Within transition-state theory on optB88-vdW//r2SCAN+rVV10, the reaction RuCpEt(CO)2 → RuC7H5O2* + C2H5* (RuCpEt(CO)2 = dicarbonyl(cyclopentadienyl)(ethyl)ruthenium) on amorphous-like RuO₂ layer on Ru(0001) with 3.8 surface OH per nm² (modelling Ru's native oxide) (1.57 nm² cell, gas at 10 Pa) (remark: r2SCAN+rVV10 missed its lab check on sticking probabilities; its electronic state is in doubt; one patch of a glass that a learned potential made) is found to have a Arrhenius activation energy of the reaction from the adsorbed state (250 °C) of 1.23 eV, a log10 of the rate constant of the reaction from the adsorbed state in s⁻¹ (250 °C) of 2.6, a log10 of the reverse rate constant in s⁻¹ (250 °C) of -4.1 and a log10 of the reaction probability per collision (250 °C) of -6.1.
Within transition-state theory on optB88-vdW//r2SCAN+rVV10 (no better than guessing on published processes), the initial uptake of bis(acetylacetonato)dioxomolybdenum with no inhibitor on bare Cu(111) against amorphous Si₃N₄ having 4.3 NH₂ and 4.3 NH sites per nm² (precursor at 10 Pa) (remark: r2SCAN+rVV10 missed its lab check on sticking probabilities; first steps on ideal surfaces, not a film's selectivity; one patch of a glass that a learned potential made; the slab has a lower form; this approach missed its lab check on selectivity; uptake on Cu(111) may be too high; uptake on Si3N4 may be too low) is found to have a log10 of the uptake rate on Cu(111) over that on Si3N4 (150 °C) of -0.3, a log10 of the uptake rate on Cu(111) over that on Si3N4 (250 °C) of -0.9 and a log10 of the uptake rate on Cu(111) over that on Si3N4 (350 °C) of -0.9.
Within rev-vdW-DF2//r2SCAN+rVV10, the reaction MoF6 → MoF4* + F* + F* at a full inhibitor layer of bis(dimethylamino)dimethylsilane (bound by SiMe2(NMe2)2 → SiC6H17N2* + ½ H2; 2.0 per nm²), less one molecule per cell, on clean molybdenum (110) surface (1.54 nm² cell) (remark: not checked against measurements) is found to have a reaction energy (from the separated reactants to the adsorbed products) of -5.25 eV.
The reaction [C6H5N]H* + MoO2(acac)2 → [C6H5N]MoO2(acac)* + Hacac (MoO2(acac)2 = bis(acetylacetonato)dioxomolybdenum) at a full inhibitor layer of aniline (bound by aniline + OH* → C6H6N* + H2O; 4.5 per nm²) on a-Al₂O₃ with a surface OH coverage of 7.2 per nm² (1.11 nm² cell, gas at 10 Pa) was studied in transition-state theory on r2SCAN+rVV10 (remark: not checked against measurements; from a constrained structure, not a true saddle; one patch of a glass that a learned potential made; the slab has a lower form; with estimated vibrations), where its log10 of the reaction probability per collision (250 °C) equals -46.4.
The initial uptake of Si2H6 with no inhibitor on bare Si(100), with buckled dimers (p(2×2)) versus amorphous HfO2 with 6.7 OH per nm² (precursor at 10 Pa) was studied in transition-state theory on r2SCAN+rVV10 (no better than guessing on published processes) (remark: this method missed its lab check on sticking probabilities; first steps on ideal surfaces, not a film's selectivity; one patch of a glass that a learned potential made; this approach missed its lab check on selectivity), where its log10 of the uptake rate on bare Si over that on HfO2 (400 °C) equals 4.6.
The reaction [C6H5N]H* + TiBr4 → [C6H5N]TiBr3* + HBr at a full inhibitor layer of aniline (bound by aniline → C6H6N* + ½ H2; 4.5 per nm²), less one molecule per cell, on clean (100)-oriented TiN surface (1.78 nm² cell) was studied in rev-vdW-DF2//r2SCAN+rVV10 (remark: not checked against measurements), where its reaction energy (from the separated reactants to the separated products) equals -0.61 eV.
The reaction [C6H6N]* + ZnEt2 → Et* + [C6H6N]ZnEt (ZnEt2 = diethylzinc) at a full inhibitor layer of aniline (bound by aniline + OH* → C6H6N* + H2O; 4.2 per nm²), less one molecule per cell, on a-HfO₂ with a surface OH coverage of 6.7 per nm² (1.19 nm² cell, gas at 10 Pa) was studied in transition-state theory on HSE06-D3(BJ)//r2SCAN+rVV10 (remark: not checked against measurements; no saddle was found; one patch of a glass that a learned potential made; the products lie above the transition state; with estimated vibrations), where its log10 of the net rate per site in s⁻¹, ignoring competing reactions (150 °C) equals -10.9, its log10 of the net rate per site in s⁻¹, ignoring competing reactions (250 °C) equals -8.1 and its log10 of the net rate per site in s⁻¹, ignoring competing reactions (350 °C) equals -6.1.
Within r2SCAN+rVV10, tricarbonyl(cycloheptatriene)molybdenum adsorbed on amorphous WO₃ surface bearing 4.1 OH groups per square nanometer, a model of the native oxide on W metal (1.46 nm² cell) (remark: one patch of a glass that a learned potential made) is found to have a shortest distance from the molecule's O to the surface's H of 1.80 Å and a net Bader charge of the adsorbed molecule of 0.04 e.
Within transition-state theory on rev-vdW-DF2//r2SCAN+rVV10, the reaction N-H* + Hf(NMe2)4 → N-Hf(NMe2)3* + HNMe2 (Hf(NMe2)4 = tetrakis(dimethylamido)hafnium) at a full inhibitor layer of (3-aminopropyl)triethoxysilane (bound by APTES → SiC9H22NO3* + H*; 1.7 per nm²), less one molecule per cell, on a-Si₃N₄ surface bearing 4.3 NH₂ groups and 4.3 NH groups per nm² (1.16 nm² cell, gas at 10 Pa) (remark: not checked against measurements; its edge-sharing tetrahedra may be unusually reactive; one patch of a glass that a learned potential made; the slab has a lower form; with estimated vibrations) is found to have a Arrhenius activation energy of the reaction from the adsorbed state (250 °C) of 0.26 eV, a log10 of the rate constant of the reaction from the adsorbed state in s⁻¹ (250 °C) of 10.6, a log10 of the reverse rate constant in s⁻¹ (250 °C) of 10.7 and a log10 of the reaction probability per collision (250 °C) of -8.1.
Tricarbonyl(trimethylenemethane)ruthenium adsorbed on a full inhibitor layer of 1,3-diisopropylimidazol-2-ylidene (bound by IiPr + H* → C9H17N2*; 0.7 per nm²) on a-SiO₂ with a surface OH coverage of 4.1 per nm² (1.45 nm² cell, gas at 10 Pa) was studied in transition-state theory on ωB97M-V//r2SCAN+rVV10 (remark: not checked against measurements; one patch of a glass that a learned potential made; the slab has a lower form; with estimated vibrations), where its log10 of the equilibrium fractional coverage by the intact molecule, ignoring reactions (250 °C) equals -7.6.
The reaction Ru(EtCp)2 → Ru(EtCp)* + EtCp* (Ru(EtCp)2 = bis(ethylcyclopentadienyl)ruthenium) at a full inhibitor layer of aniline (bound by aniline → aniline*; 1.3 per nm²) on bare Ir(111) (1.59 nm² cell) was studied in optB88-vdW//r2SCAN+rVV10 (remark: not checked against measurements), where its reaction energy (from the separated reactants to the adsorbed products) equals -1.86 eV.
The reaction [C4H9S]* + Ta(NtBu)(NMe2)3 → NMe2* + [C4H9S]Ta(NtBu)(NMe2)2* (Ta(NtBu)(NMe2)3 = (tert-butylimido)tris(dimethylamido)tantalum) at a full inhibitor layer of butanethiol (bound by BuSH → C4H9S* + ½ H2; 6.1 per nm²), less one molecule per cell, on clean copper (111) surface (1.48 nm² cell) was studied in optB88-vdW//r2SCAN+rVV10 (remark: not checked against measurements; a higher saddle may lie on the way; a surface atom is drawn up, over an unknown barrier; an inhibitor lifts off the surface, over an unknown barrier; an unconfirmed saddle; includes a rearrangement of the surface; the top may be a constrained point on the way into the layer), where its transition-state energy (relative to the separated reactants) equals 1.17 eV and its activation barrier (from the adsorbed state) equals 2.11 eV.